First-principles data

reaction Ir(cod)(Cp)* → Ir(cyclo[CCHCHCHCH])(cod)* + H* on Ir(211) precovered with 5.5 H per nm², 1.82 nm² cell, cod: 1,5-cyclooctadiene / harmonic transition-state theory on optB88-vdW//rev-vdW-DF2 (remark: the same calculation in rev-vdW-DF2 missed its lab check on clean surfaces' barriers; the barrier may be far too high, as the path may not begin at the reactant's lowest pose; may be too fast, as any rise to the separated fragments isn't counted) / log10(s_r) at 300 °C, with s_r the reactive sticking coefficient without blocking by the layer: 0.0
dangling bond on a germanium atom with two Ge and one O nearest neighbors, in the vicinity of the HfO2/Ge(001) interface, 0.4 Å into the Ge from interface 2, the lower (001) face of Ge against HfO2, total charge 0, reaction: Ge-H + H2O → Ge-OH + H2 / r2SCAN+rVV10 (remark: one path at one site in one model; an end point may not be fully relaxed; may include a change elsewhere in the stack; more than one step, with one saddle converged; the path dips below its start; not checked against measurements) / forward energy barrier: 0.14 eV
amorphous In-Ga-Zn-O (In:Ga:Zn = 5:1:6), O atom (bonded to 2 Ga and 1 Zn; 2.73 Å from the defect) at interstitial H (charge -1; as a hydroxyl; nearest metals Ga at 2.4 Å, In at 2.5 Å, Ga at 2.5 Å, Zn at 2.6 Å and Zn at 2.6 Å) / LAK on r2SCAN geometries (remark: such values missed their lab check; a learned potential made the glass; it may ionize in a larger cell; metals trap two of the electrons, and in HSE06 such forms are almost never as stable as charge +1; includes a lasting rearrangement of the glass) / ¹⁷O quadrupolar coupling constant C_Q: 4.81 MHz
Ga-Zn-O in the amorphous phase (Ga:Zn at. ratio 1:2), Ga atom (bonded to 4 O at 1.84 to 1.86 Å), pristine structure from quench run 4 / r2SCAN meta-GGA (remark: such values missed their lab check; a learned potential made the glass) / quadrupole interaction constant C_Q of the ⁷¹Ga nucleus: 10.1 MHz / EFG asymmetry parameter η: 0.59
adsorbate-free NiO(100), etch step PF3(g) → F (on 1 Ni) + PF2 (on 1 O), which forms POF2, where the POF2 is held as an anion (PF3 breaking its P-F bond), surface area of 1.38 nm² per cell / r2SCAN+rVV10 (remark: not checked against measurements; no Hubbard U) / barrier height above an intermediate: 1.01 eV / TS energy relative to separated reactants: 0.03 eV / E_a,rev (from an intermediate): 0.52 eV / overall activation energy, taken as the largest climb from any state to a later one: 1.01 eV
monoclinic HfO2, strontium–lithium complex (Sr_Hf–Li_i), overall spin moment 0 μB when the defect charge is +1, 1 μB when it is 0 / r2SCAN meta-GGA (remark: one charge is never the lowest (negative U); from an extrapolated curve; such values missed their lab check) / reorganization energy in charge state +1, from the optimized geometry of charge state 0: 3.29 eV
alpha-Al2O3, substitutional platinum on the aluminum site, charge 0, spin 1/2, about C1 symmetry, nucleus: O with 3 Al at 1.86 to 2.04 Å and 1 Pt at 2.03 Å, 2.03 Å from the atom with the most spin / HSE06 hybrid DFT / ¹⁷O principal hyperfine coupling constant (smallest in magnitude): -12.6 MHz / intermediate-magnitude principal value of the ¹⁷O hyperfine tensor: -12.6 MHz / ¹⁷O principal hyperfine coupling constant (largest in magnitude): -24.6 MHz / core-polarization contribution to the ¹⁷O isotropic hyperfine coupling constant: 2.45 MHz
tetragonal PbTiO3, substitutional cadmium on the lead site, atoms exchanged with reservoirs of the pure elements / rev-vdW-DF2 with HSE06 band edges (remark: not checked against measurements) / formation energy with the Fermi level at midgap: 0.81 eV / stable charge state q at midgap E_F: 0.00 e
near-interface O vacancy in Si4O5N2/Si(001), 4.7 Å into the amorphous Si4O5N2 from interface 1, total charge 0, reaction: among the atoms of Si-Si + HF, a step that breaks F-H and forms Si-H and Si-F / r2SCAN+rVV10 (remark: one path at one site in one model; the start is hardly a minimum; may include a change elsewhere in the stack; the reactants have a lower arrangement; the products have a lower arrangement; not checked against measurements) / ΔE = E_final − E_initial: -3.99 eV
aqueous-phase [Mn(CH2N5)(OH)(H2O)4], distorted octahedral, sextet, ligand bound by 1 ring N; ligand, in any protonation state: 5-aminotetrazolate / B3LYP-D4/C-PCM with no outer waters / bond distance from Mn to the endocyclic N atom of the ligand: 2.181 Å / bond length R(Mn–OH): 2.022 Å / shortest manganese–water bond length: 2.262 Å / max. manganese–water bond length r(Mn–O_w): 2.454 Å
GaN, zinc–zinc complex (Zn_Ga–Zn_Ga), charge -1, spin 1/2, about Cs symmetry, nucleus: Ga with 4 N at 1.92 to 1.96 Å, 3.69 Å from the atom with the most spin, mean of 2 alike / PBEsol on HSE06 geometries (remark: the isotropic part lacks core polarization) / gallium-69 contact hyperfine constant: -18.9 MHz / ⁶⁹Ga anisotropic hyperfine parameter b (A∥ = a + 2b): 0.53 MHz
α-cristobalite SiO2(101) with 4.9 single silanols per nm², reaction O-SiH2I* + O → O-SiHI* + OH (hydrogen abstraction by a radical; following O-H* + SiH2I2 → O-SiH2I* + HI; the grafted Si is bonded to one O of the surface), 1.63 nm² cell / r2SCAN+rVV10 / calculated band gap of the thin slab before the reaction step (surface states included): 5.65 eV / calculated E_gap (thin slab, incl. surface states, after reaction, any gas product removed): 2.32 eV
amorphous phase of InGaZnO4, reaction Zn-O + H2S → Zn-SH + H-O of one molecule with one Zn-O bond, at one 1.97 Å bond picked for a low transition state and for a low product, with the attacked Zn bonded to 4 O, and the leaving O to 2 Zn and 2 In at angles of 84°, 113° and 166° to the bond / PBE0-D3(BJ) on r2SCAN+rVV10 geometries (remark: barely checked against measurements; a learned potential made the glass; other bonds change too; probably about 0.2 eV too low, to judge by coupled cluster on molecules; the search is unsure in glasses with a metal; includes the molecule's move from another atom, where it may react more easily; the attacked bond doesn't fully break) / E_a (from the molecule's lowest state next to the bond): 0.19 eV
In-Zn-O in the amorphous phase (In:Zn at. ratio 1:2), O atom (neighbours Zn at 1.97 Å (which has 4 O), In at 2.06 Å (4 O), Zn at 2.13 Å (4 O), In at 2.28 Å (6 O)), quenched, defect-free, sample ID 5, 1 eV broadening applied, energy calibrant: measured ZnO peak / LAK with a full core hole on r2SCAN geometries (remark: not checked against measurements; a learned potential made the glass) / absolute height of the 1st of 3 peaks in the oxygen K-edge absorption spectrum: 0.90 Mb / O K-edge XAS peak cross-section (peak 2 of 3): 0.78 Mb / σ_peak (O K-edge XAS, peak 3 of 3): 0.52 Mb
Ru (space group P63/mmc), in shear on (11-22) along [-1-123], other stresses relaxed / r2SCAN meta-GGA (remark: past the first instability in r2SCAN) / Cauchy shear stress τ under 10.5% shear deformation: 21.3 GPa / Cauchy shear stress τ under 12.2% shear deformation: 23.3 GPa / Cauchy shear stress τ under 14% shear deformation: 24.6 GPa / Cauchy shear stress τ under 15.1% shear deformation: 24.8 GPa / Cauchy shear stress τ under 16.3% shear deformation: 24.7 GPa / Cauchy shear stress τ under 17.5% shear deformation: 23.8 GPa
W (space group Pm-3n, No. 223), vacancy-mediated migration of vanadium, replacing tungsten, with a tungsten-site vacancy as its partner / r2SCAN meta-GGA (remark: this method missed its lab check on differences between solutes) / intrinsic diffusion activation energy (equilibrium vacancies): 6.67 eV / E_a for diffusion at constant c_v: 2.90 eV
Al on In's site near the interface of amorphous Al2O3 on amorphous In3GaZn2O8, 6.6 Å into the amorphous In3GaZn2O8 from interface 1, at a site bonded to 6 O, Fermi level at the VBM of amorphous In3GaZn2O8, against fcc Al and tetragonal In / HSE06 hybrid DFT (remark: one site in one model; a hybrid's energy for a metal is a doubtful reference; not checked against measurements) / defect formation energy in charge state 0: -3.35 eV
hydrogen-terminated Si(111) surface, reaction GeH3SiH3(g) + H* → SiH3* + GeH4(g) (exchange with a surface group; the molecule's Si atom gives one of its own H atoms to the leaving group, and takes the surface's) at a surface Si atom, in-plane supercell area of 1.15 nm² / transition-state theory on HSE06-D3(BJ)//r2SCAN+rVV10 with a ωB97M-V cluster correction (remark: not checked against measurements) / lg(r/s⁻¹) per vacant site for reaction from the gas phase at 400 °C and 1 Torr: -10.1 / lg(r/s⁻¹) per vacant site for reaction from the gas phase at 600 °C and 1 Torr: -7.2 / lg(r/s⁻¹) per vacant site for reaction from the gas phase at 800 °C and 1 Torr: -5.3 / lg(r/s⁻¹) per vacant site for reaction from the gas phase at 1000 °C and 1 Torr: -4.0 / log10 k for the surface reaction of the adsorbed reactant (k in s⁻¹, 400 °C): -1.9 / log10 k for the surface reaction of the adsorbed reactant (k in s⁻¹, 600 °C): 1.4
GaAs, gallium–nitrogen complex (Ga_As–N_As), Cs geometry, charge q = -1 / RPBE at r2SCAN's lattice (remark: the cell may be too small) / average N–Ga bond length (4 bonds of the defect N, 64-site supercell, single k-point): 2.069 Å
Si-Br bond cleavage in Si(SiH3)3-Br (cluster model of halogen-etched Si) by aqueous OH⁻, 1 M etchant, no further explicit water, direct path not via an adduct / DLPNO-CCSD(T)/CBS//B3LYP-D4 plus ωB97M-V/SMD solvation (remark: this method missed its lab check; the change with temperature is unreliable; rough, as its top isn't a saddle; with so few waters the barrier may be far off) / per-bond log10 TST rate (rate in s⁻¹) for 1 M etchant at T = 80 °C: 9.0
O dangling bond (backed by two Hf) near the interface of amorphous HfO2 on monolayer MoS2, 1.2 Å into the amorphous HfO2 from interface 1, total charge 0, reaction: O-H → bare O + H on a nearby anion / r2SCAN+rVV10 (remark: one path at one site in one model; only H's modes are counted; not checked against measurements) / ZPE correction to the forward barrier (H): -0.115 eV / ZPE correction to the forward barrier (D): -0.082 eV / zero-point energy correction to the reverse barrier for hydrogen: -0.129 eV / ZPE correction to the reverse activation energy (D): -0.091 eV / zero-point vibrational energy (ZPVE) correction to the energy of reaction, with H: 0.013 eV / change in reaction energy due to zero-point energy, deuterated: 0.009 eV
reaction AlH3(N(CH3)3)* → AlH2(N(CH3)3)* + H* on Al-terminated Al3Ta(110) precovered with 7.2 Cl per nm², in-plane cell area 1.4 nm² / harmonic transition-state theory on optB88-vdW//rev-vdW-DF2 (remark: the same calculation in rev-vdW-DF2 missed its lab check on clean surfaces' barriers; the layer has a lower arrangement that the search missed; the surface itself rearranges; may include a further rebuilding of the surface; may be too fast, as any rise to the separated fragments isn't counted) / log10(s_r) at 300 °C, with s_r the reactive sticking coefficient without blocking by the layer: 0.0
In-Ga-O in the amorphous phase (In:Ga at. ratio 1:5), O atom (bonded to 1 In and 2 Ga; 3.66 Å from the defect) at interstitial H (charge +1; as a hydroxyl; nearest metals Ga at 2.3 Å, Ga at 2.6 Å, Ga at 2.8 Å, Ga at 2.8 Å and Ga at 2.8 Å) / r2SCAN meta-GGA (remark: such values missed their lab check; a learned potential made the glass) / ¹⁷O quadrupolar coupling constant C_Q: 5.50 MHz / EFG asymmetry parameter η: 0.30
hydroxylated hexagonal (wurtzite) ZnO(10-10) with terminal OH at 3.0, bridging OH at 3.0 and H2O at 3.0 per nm², surface Zn atom (bonded to 4 O, and to O of the adsorbate; 1.4 Å below the adsorbate-free surface's top heavy atom) beside reacted acetic acid (split into C2H3O2 (on Zn) and H (on O)), surface coverage 0.75 nm⁻² / HSE06 ΔSCF on r2SCAN+rVV10 geometries (remark: its calibration, in a metal, may not carry over; other products may be lower) / Zn 2p3/2 core ionization energy (relative to the vacuum level of the surface with no adsorbate, calibrated using one experimental peak): 1026.29 eV